formula  symmetry  case  method  remark  result
Si7C  Cm  -  vdW-DF3-opt2  -  density of states within about 0.2 eV of the Fermi energy 0.097 states/eV per atom
Sb2S  P4/nmm  -  rVV10  -  density of states within about 0.2 eV of the Fermi energy 0.615 states/eV per atom
cubic In1 O1 Sr3  Pm-3m, No. 221  -  r²SCAN  -  density of states within about 0.2 eV of the Fermi energy 0.844 states/eV per atom
orthorhombic C1 N2 Ru3  Amm2, No. 38  on the lattice of Ta3CN2  vdW-DF2  -  density of states within about 0.2 eV of the Fermi energy 0.825 states/eV per atom
cubic Cu3 V1  Pm-3m, No. 221  -  LDA  -  density of states within about 0.2 eV of the Fermi energy 0.774 states/eV per atom; mean Fermi speed 3.003 10⁵ m/s; spin polarisation in the vicinity of the Fermi level -16.04 %; largest local spin magnetic moment μ_spin 1.813 μB
rhombohedral Au2 In1 Sn1  R3m, No. 160  -  HSE  -  density of states within about 0.2 eV of the Fermi energy 0.365 states/eV per atom
ZrHfNbN3  P3m1  -2.25% biaxial strain in the (0001) plane  r²SCAN  -  density of states within about 0.2 eV of the Fermi energy 0.331 states/eV per atom; mean in-plane stress (negative in compression) -10.97 GPa
SrInGe  C2/m  -  mBEEF  -  density of states within about 0.2 eV of the Fermi energy 0.198 states/eV per atom
YCo2Ge2  I4/mmm  -3% biaxial strain in the (001) plane  BEEF-vdW  -  density of states within about 0.2 eV of the Fermi energy 0.491 states/eV per atom; E_strained − E_unstrained 19.03 meV/atom; mean in-plane stress (negative in compression) -6.928 GPa
HfSc2B6  P6/mmm  -  HSE12  -  density of states within about 0.2 eV of the Fermi energy 0.162 states/eV per atom; arithmetic mean of the Voigt and Reuss shear moduli 236.8 GPa; Young's modulus (Voigt–Reuss–Hill average) 525.1 GPa; elastic constant C11 575.7 GPa; elastic constant C12 52.57 GPa; elastic constant C13 81.79 GPa
tetragonal At3 In2  I4_1/amd, No. 141  -  MVS  doubtful: the k-mesh, or the interpolation on it, may be too coarse  density of states within about 0.2 eV of the Fermi energy 0.222 states/eV per atom
RhB2  Pmmn  -  WC  -  density of states within about 0.2 eV of the Fermi energy 0.471 states/eV per atom
tetragonal Ir1 Mo1  P4/mmm, No. 123  -  r2SCAN+SOC  -  density of states within about 0.2 eV of the Fermi energy 0.479 states/eV per atom
InNiBi  F-43m  on the lattice of InNiSb  r²SCAN  -  density of states within about 0.2 eV of the Fermi energy 0.352 states/eV per atom; mean Fermi speed 8.303 10⁵ m/s; largest local spin magnetic moment μ_spin 0.000 μB
rhombohedral Al1 O1 Zr6  R-3, No. 148  -  r²SCAN  -  density of states within about 0.2 eV of the Fermi energy 0.814 states/eV per atom
orthorhombic C1 Ge2 Si1 Sn4  Amm2, No. 38  -0.8% uniaxial strain along [100]  WC  -  density of states within about 0.2 eV of the Fermi energy 0.193 states/eV per atom
tetragonal Au2 N1 Sr4  I4/mmm, No. 139  -  mTASK  -  density of states within about 0.2 eV of the Fermi energy 0.388 states/eV per atom
orthorhombic Ir1 Pt1 W2  Pmm2, No. 25  -  WC  -  density of states within about 0.2 eV of the Fermi energy 0.483 states/eV per atom; mean Fermi speed 5.491 10⁵ m/s
hexagonal Co1 Ga3 Ni2 Zr3  P-62m, No. 189  -  BEEF-vdW  -  density of states within about 0.2 eV of the Fermi energy 0.683 states/eV per atom
α-TiAu  -  -  GGA-PBEsol  -  density of states within about 0.2 eV of the Fermi energy 0.523 states/eV per atom; mean Fermi speed 4.240 10⁵ m/s
hexagonal Cu3 In1 Pd2  P-62m, No. 189  on the lattice of Au2Cu3In  HSE  -  density of states within about 0.2 eV of the Fermi energy 0.281 states/eV per atom
tetragonal Ba3 Sr1  P4/mmm, No. 123  -  TPSS  doubtful: the average over energy may be far from the value at the Fermi level itself, and can even change the other way  density of states within about 0.2 eV of the Fermi energy 1.359 states/eV per atom
AlPdNiIn  F-43m  -  LAK  -  density of states within about 0.2 eV of the Fermi energy 0.383 states/eV per atom; mean Fermi speed 8.772 10⁵ m/s
tetragonal Au1 Cu2 Zn1  I-4m2, No. 119  -  SG4  -  density of states within about 0.2 eV of the Fermi energy 0.294 states/eV per atom; mean Fermi speed 11.01 10⁵ m/s